Computed values

crystal; symmetry; case; functional; remark; work function [eV]
Sr2PtI; -; (010) film, about 9 Å thick (on the ordered crystal's own axes), with Br for the outermost I; SOGGA; -; 2.36
(110)-oriented orthorhombic CV₂ surface; -; 10.6 Å film; TASK; -; 2.23
V₂Te₃; C2/m; atomically thin sheet, 2 layers; r²SCAN+D3(BJ)+SOC; -; 4.68
(100)-oriented ScZn₂Ga₂ surface; I4/mmm; 7.8 Å film; DFT (PBEsol); -; 4.36
Pd2AuSn4; R-3m; (10-11) surface, 7.5 Å film; optPBE-vdW; -; 4.40
CrPd4; -; (001) film, about 8 Å thick; hybrid DFT (HSE06); not the ground state; 4.78
Ba2IrO4; I4/mmm; (100) surface, 10.0 Å film; HSE03; -; 3.48
RuNi2Cu2; R-3m; (0001) surface, 10.2 Å film; WC; -; 4.72
(111)-oriented L12 TaRh₃ surface; Pm-3m; 4.4 Å film; DFT (PBEsol); -; 4.98
Hf3ZnO; Cmcm; (110) surface, 6.4 Å film; hybrid DFT (HSE06); -; 3.55
TiCuAl2; R-3m; (11-20) surface, 5.6 Å film; hybrid DFT (HSE06); -; 3.92
(010)-oriented V₂CuGa surface; P2₁/m; 7.8 Å film; hybrid DFT (HSE06); -; 3.90